Calculations on Hf5Ni3 (P4/mmm, No. 123) with DFT-r2SCAN yield a mass per unit volume of 12.87 g/cm^3, a nearest-neighbor distance averaged over all atoms of 2.742 Å, a unit cell dimension a of 3.157 Å, a cell length c of 13.83 Å and a ⟨dNN⟩ (Ni site, 8-fold coordination) of 2.751 Å.